Computed values

With r²SCAN, we obtain for Si-site Mo at the (011) twin boundary in the C54 phase of TiSi₂ (solute on the silicon site, offset 1.1 Å from the boundary plane, 1.13 nm² of GB area per solute, lattice constants a < b < c) (remark: not checked against measurements) a solute segregation energy, referenced to a substitutional site in bulk TiSi₂ (negative values favour segregation) of -0.36 eV.